Computed values

1. amorphous-phase InGaZnO4, In atom (with a share of the trapped electrons; neighbours O at 2.15, 2.25, 2.29 and 2.31 Å; nearest metal Zn at 2.88 Å; 2.98 Å from the defect) at interstitial H (charge -1; as a hydroxyl; nearest metals Zn at 2.3 Å, Ga at 2.3 Å, Ga at 2.5 Å, Ga at 2.6 Å and Zn at 2.9 Å): LAK ΔSCF on r²SCAN geometries (remark: not checked against measurements; a learned potential made the glass; it may ionize in a larger cell; metals trap two of the electrons, and in HSE06 such forms are almost never as stable as charge +1; without the cell's charged background, about 0.2 eV higher per unit of positive charge) core-level In 3d binding-energy shift (relative to its element's mean in the defect-free film) -0.92 eV